First-principles data

Q: What does r2SCAN give for Tl4ZnB4O9 (C2)?
A: The ΔEf is -1.88 eV atom⁻¹.

Task: estimate the r2SCAN+rVV10 result for LaIn3Te4 (Pm-3m).
Answer: ΔEf -0.77 eV atom⁻¹

Q: What does r2SCAN+rVV10 give for V2O5 (P4/n)?
A: The ΔEf is -2.51 eV atom⁻¹.
Experiment gives V2O5 (Pmmn) a formation enthalpy of -373 kcal/mol (298 K).

Task: estimate the r2SCAN result for Na2BeF4 (P2_1/c).
Answer: ΔEf -3.25 eV atom⁻¹